Calculated properties

| Formula | Space group | System | Method | Remark | Result |
|---|---|---|---|---|---|
| BaPd | P63/mmc | compare: structure | DFT-LDA | - | DFT-LDA atomic volume 34.74 Å³ per atom; E_form calculated within the LDA -0.461 eV atom⁻¹ |
| HInSe2 | Cc, monoclinic | - | r2SCAN meta-GGA | - | calculated band gap 1.68 eV |
| Ti2InBi | P4/nmm | - | r2SCAN meta-GGA | - | B_0 34 GPa |
| CuHO4Rh2 | P2_1/m, monoclinic | - | r²SCAN+D4 | - | formation energy from the elements -0.90 eV atom⁻¹ |
| delafossite AgO2Sc | - | - | HSE06 hybrid DFT | - | minimum vertical separation between the two lowest conduction bands near the CBM (HSE06, up to 5 eV) 2.40 eV |
| Ca2MgCl6 | C2/m | - | r²SCAN+rVV10 | - | volume per atom 25.5 Å³ per atom |
| (0001)-oriented InLiS2 surface | R-3m, rhombohedral | - | r²SCAN+rVV10 | - | surface energy per unit area 0.57 J m⁻² |
| MgPd3TlSb | P3m1 | - | r²SCAN+rVV10 | - | ρ_calc 10.51 g/cm^3; signed distance to the hull of all other phases (positive above) 77 meV per atom; atomization energy per atom 3.81 eV atom⁻¹; density of states at the Fermi level 0.29 per eV per atom |
| K3PoSc3Se5 | P2_1/m, monoclinic | - | r2SCAN meta-GGA | - | ρ_calc 4.31 g/cm^3; signed distance to the hull of all other phases (positive above) 14 meV per atom; atomization energy per atom 4.21 eV atom⁻¹ |
| Te3Y2 | Ia-3, cubic | - | r²SCAN+rVV10 | - | modulus of elasticity in shear 17 GPa; Young's modulus 44 GPa |
| BiCuO2 | C2/m, monoclinic | - | r2SCAN meta-GGA | - | volume per atom 17.3 Å³ per atom |
| Co6Pt18BP3 | P4/mmm | - | r2SCAN meta-GGA | - | absolute value of the spin polarization at E_F 12 %; energetic preference for ferromagnetism over the lowest-lying alternative ordering 34 meV per magnetic atom |
| C9La4 | R3c, rhombohedral | - | HSE06 hybrid DFT | - | calculated lowest direct bandgap 1.03 eV |
| BeHgTe2 | Pna2_1, orthorhombic | - | r²SCAN+rVV10 | - | volume per atom 27.7 Å³ per atom |
| Ta2Mo16H3Te24 | P-1 | - | r2SCAN meta-GGA | - | magnetic moment 0.00 μB/atom |
| MgSe5Zn4 | Pmn2_1, orthorhombic | - | HSE06 hybrid DFT | - | calculated band gap 2.35 eV |
| Bi3Zr | I4/mcm, tetragonal | - | r²SCAN+D4 | the magnetic order is undecided | magnetic moment 0.08 μB/atom |
| BeCu2GeSe4 | I-4, tetragonal | - | r²SCAN+rVV10 | - | volume per atom 20.0 Å³ per atom |
| NiRb2Te2 | C2/m, monoclinic | - | r²SCAN+rVV10 | - | calculated band gap 0.66 eV |
| (001)-oriented Mg2N2Rh surface | I4/mmm, tetragonal | - | r2SCAN meta-GGA | - | WF 3.74 eV |
| Mg3(BO3)2 | Pnnm | - | r2SCAN meta-GGA | - | magnetic moment 0.00 μB/atom |
| Al12CuLi8Na3O24 | R-3m, rhombohedral | - | HSE06 hybrid DFT | - | formation energy from the elements -2.73 eV atom⁻¹ |
| Al2FeNi | Fm-3m, cubic | - | r2SCAN meta-GGA | - | B_0 149 GPa |
| Co6Zn2CN | P4/mmm | - | r2SCAN meta-GGA | the magnetic order is undecided | largest atom-resolved magnetic moment 1.17 Bohr magnetons; magnetisation μ_0M 0.73 T; absolute value of the spin polarization at E_F 52 %; energetic preference for ferromagnetism over the lowest-lying alternative ordering 0.0 meV per magnetic atom |
| Ge2MgO5 | Cmcm, orthorhombic | - | HSE06 hybrid DFT | - | calculated band gap 4.44 eV |
| (100)-oriented CeO7V2 surface | Pa-3, cubic | on: anion | r²SCAN+U | - | H adsorption energy at an anion site -1.07 eV |
| CdTe4Zn3 | P-43m, cubic | substitutional antimony impurity at the tellurium site | the study of a defect (r²SCAN+rVV10, against HSE06's band edges, with one trapped carrier's self-interaction removed) | - | formation energy of the defect with the Fermi level at mid-gap, under growth conditions that favour it 0.33 eV |
| MoN4Y2 | Pnma, orthorhombic | - | HSE06 hybrid DFT | - | magnetic moment 0.00 μB/atom |
| As2C2Hf3 | P-3m1, trigonal | - | r2SCAN meta-GGA | - | ρ_calc 10.70 g/cm^3; signed distance to the hull of all other phases (positive above) 183 meV per atom; atomization energy per atom 6.52 eV atom⁻¹; density of states at the Fermi level 0.43 per eV per atom |
| Sc4SiN3 | P63/mmc | dilute O solute | r2SCAN meta-GGA | - | enthalpy of solution of O substituting for N -6.21 eV; enthalpy of solution of O substituting for N at the solubility limit 0.39 eV; O_N defect relaxation volume ΔV_rel -1.8 Å^3 |
| CaGeO3 perovskite | Pnma, orthorhombic | - | HSE06 hybrid DFT | - | calculated lowest direct bandgap 3.96 eV |
| Al2BeC2 | I-42d, tetragonal | - | DFT (PBEsol) | - | volume per atom 10.0 Å³ per atom |